Task: estimate the r2SCAN ΔSCF on r2SCAN+rVV10 geometries result for a surface Co atom (bonded to 9 Co, and to O of the adsorbate; 0.1 Å above the adsorbate-free surface's top heavy atom) beside reacted WOCl4 (split into Cl3OW (on Co) and Cl (on Co)) on clean Co(0001) (surface coverage 1.19 nm⁻²) (remark: its lab check passed, but had no case like this; other products may be lower; about the mean of a spin-split line).
Answer: core-level Co 2p3/2 binding-energy shift (relative to the substrate's own line) -0.06 eV, initial-state part of the Co 2p3/2 shift (relative to the substrate's own line) -0.04 eV and final-state (screening) part of the Co 2p3/2 shift (relative to the substrate's own line) -0.02 eV